Formula, Space group, System, Theory, Remark, Result, experiment
Mg3NCl2I, "Pm, #6", -, DFT-PBEsol, without LO-TO splitting, maximum zone-center phonon frequency (no LO-TO splitting) 616 1/cm, -
Na3LiBe2S4, Cm, -, DFT-HSE06, -, calculated Eg 4.86 eV, -
lithium magnesium mercury antimonide (Li2MgHgSb2), "P-4m2, #115", -, DFT-PBEsol, -, atomic volume 24.2 A^3/atom, -
La2Sn3SiSb2, "Fmmm, #69", -, DFT-r2SCAN, -, highest Γ-point phonon frequency of the simulation cell 151.5 1/cm, -
Pd5Zn, Cmmm, -, MS-PBEl, -, E_f -0.23 eV/atom, -
β-gallium monosulfide, -, uniaxial strain ∥ [0001]: -0.75%, r2SCAN50, -, calculated min. direct gap 5.221 eV, "unstrained GaS (P63/mmc): smallest direct gap = 2.83 eV (single crystal, 298 K, peak position, possibly excitonic, reflection peak)"
Te4As3PI4, "P3m1, #156", -, HLE17, -, calculated Eg 1.13 eV, -
Co-Ga-Al compound CoGaAl2, "Cmcm, #63", -, DFT (LDA), -, E_f -0.36 eV/atom, -
titanite-type CaGe2O5, "C2/c, #15", -2% equibiaxial strain in (001), DFT-r2SCAN, -, static relative permittivity 11.3, "unstrained CaGe2O5 (phase not stated): static permittivity = 10.9 (ceramic, at 10 GHz)"
NaMg3ZnPAs2, "Pmm2, #25", -, DFT-HSE06, -, calculated Eg 1.33 eV, -
lead telluride (PbTe2), "I4/mcm, #140", -, MACE-MPA-0 (machine-learned potential), without LO-TO splitting, maximum zone-center phonon frequency (no LO-TO splitting) 138 1/cm, -
YPd5Te, P4/mmm, -, DFT-r2SCAN, -, length of lattice vector a 4.179 Å; ρ_calc 9.692 g/cc; average nearest-neighbor distance ⟨dNN⟩ 2.739 Å, -
PtPdSe4, C2/m, +0.75% biaxial strain in the (100) plane, HISS, -, calculated Eg 0.00 eV, -
mercury tin lead phosphide (Hg2SnPbP4), "I-4, #82", -, DFT-r2SCAN, -, minimum optical phonon frequency ω_min at the Γ point (imaginary modes negative) 33.51 1/cm, -
InAl2AsSb2, "P3m1, #156", -, DFT-PBEsol, without LO-TO splitting, maximum zone-center phonon frequency (no LO-TO splitting) 323 1/cm, -
Mo-Ni compound MoNi, "P21/m, #11", -, DFT-PBEsol, -, "length of lattice vector a 2.574 Å; length of lattice vector b 4.184 Å; lattice constant c 4.741 Å; ρ_calc 10.11 g/cc; average nearest-neighbor distance ⟨dNN⟩ 2.525 Å; ∠(a, c) of the conventional cell 95.44 degrees", -